Task: estimate the r²SCAN+U and HSE06 result for BiCrAsO6 (C2).
Answer: elastic constant (C44) 60.6 GPa, elastic constant (C55) 77.9 GPa, elastic constant (C66) 63.4 GPa, elastic constant (C15) 31.5 GPa, elastic constant (C25) -26.3 GPa and elastic constant (C35) 8.6 GPa

Task: estimate the r²SCAN+rVV10 and r²SCAN result for MgCd2Se3 (#44).
Answer: elastic constant (C44) 22.5 GPa, elastic constant (C55) 22.6 GPa and elastic constant (C66) 8.5 GPa